rev-vdW-DF2 gives the (010) face of NbWGe2Si2 [Cm] (4.9 Å thick film) (remark: doubtful: it includes the strain energy of another functional's geometry) a γ_surf of 2.22 J m-2.
r2SCAN gives MgZn5O6 [P3m1] a unit cell dimension a of 3.246 angstrom and a c-axis lattice parameter of 15.60 angstrom.
PBE+D3 predicts that the (11-20) surface of Ga5P2As2Sb [R3m] (4.1 Å film) has an ionization potential of 5.33 eV.
rev-vdW-DF2 predicts that the (010) face of NbW2Mo [Imm2] (9.1 Å thick film) has a DOS near EF (about ±0.2 eV) of 0.714 states/eV per atom.
PBE+D3(BJ) gives the point defect Br_Se (site 1 of 4) in Mo4Se4TeS3 [Cm] (substitution level 1/8) a calculated largest energy gap near the Fermi level of 0.370 eV and a calculated energy of the lowest unoccupied state relative to the highest occupied state of 0.000 eV.
MACE-MPA-0 (machine-learned potential) predicts that the point defect V_Pd (q = 0) in K2PdCl4 [P4/mmm] (28-atom cell, μi = μi(pure element)) has a ΔEf of 2.79 eV.
PBEsol gives the point defect Zn_Bi in a sheet of BiSbSe3 (substitution level 1/7) a unit cell dimension a of 4.023 angstrom, a thickness d from the bottommost to the topmost atom of 7.022 angstrom, a mean dopant–neighbour distance over the 6 closest atoms of 3.157 angstrom and an areal strain based on area per atom of -1.607 %.
r2SCAN predicts that rock-salt LuSe has a DOS near EF (about ±0.4 eV) of 0.421 states/eV per atom.
B3LYP predicts that the (11-20) surface of In3P2As [P3m1] (8.5 Å film) has an ionization potential of 5.65 eV.
LDA predicts that the (110) face of CsCl-type ZrRu (18.3 Å thick film) (remark: doubtful: it includes the strain energy of another functional's geometry) has a γ_surf of 2.43 J m-2.
PBE+D3(BJ) gives As2Se3 [P2_1/c] (remark: doubtful: the k-points may have missed a band edge, or a crossing of bands) a calculated bandgap energy of 0.89 eV. Experiment gives it a band gap of 2.1 eV (crystalline).
LDA predicts that ordered Sb2Se0.5Te2.5 [C2/m] has a G_Hill of 26.71 GPa, a Hill Young's modulus EH of 66.55 GPa, a Poisson's ratio (Voigt–Reuss–Hill average) of 0.246, a vL (polycrystal) of 3.450 km/s, an aggregate shear-wave velocity VS of 2.003 km/s and a Debye temperature from elastic wave velocities of 212.9 K.